freestanding ZrO<sub>2</sub> membrane with (110) faces and 8 cation layers, derived from the monoclinic P21/c polymorph, biaxially strained by +1.5%, no adsorbates; r²SCAN+rVV10 (remark: not checked against measurements); normal stress along the film's 5.37 Å in-plane cell edge for bulk material under identical strain (compression negative): 3.51 GPa; yy component of the bulk stress tensor at equal strain (x along the 5.37 Å cell vector, z along the film normal, positive for tension): 5.79 GPa; magnitude of the in-plane shearing stress parallel to the cell's 5.37 Å side in a bulk crystal under identical strain: 0.03 GPa; surface excess stress parallel to the cell edge of length 5.37 Å (positive values indicate tension): -1.46 N/m; surface stress τ transverse to the 5.37 Å unit-cell edge (τ > 0 tensile): 1.44 N/m; absolute shear surface stress along the 5.37 Å lattice vector: 0.13 N/m